{"formula": "cubic LuRa2SbO6", "sg": "Fm-3m, cubic", "case": "Ba substituting for Ra, x_Ba = 12.5%", "xc": "HSE06", "theoretical maximum bandgap in the neighbourhood of the Fermi energy [eV]": 5.158, "theoretical energy gap between occupied and unoccupied states [eV]": 5.158}
{"formula": "Mn2SSe2", "sg": "R-3m", "xc": "LDA", "lowest zone-centre optic mode frequency (negative when imaginary) [cm^-1]": 78.14}
{"formula": "trigonal NbWHfC3", "sg": "P3m1, trigonal", "case": "N substituting for C (next to 3 Hf and 3 W), x_N = 8.33%", "xc": "MS0", "electronic DOS in a window of about ±0.4 eV centered on the Fermi energy [states/eV per atom]": 0.307}
{"formula": "trigonal In3Pd4Mg2", "sg": "P-3m1, trigonal", "xc": "SevenNet-0 (machine-learned potential)", "single-crystal elastic constant C11 [GPa]": 125.1, "single-crystal elastic constant C12 [GPa]": 95.93, "single-crystal elastic constant C13 [GPa]": 72.11, "single-crystal elastic constant C33 [GPa]": 130.1, "single-crystal elastic constant C44 [GPa]": 3.82}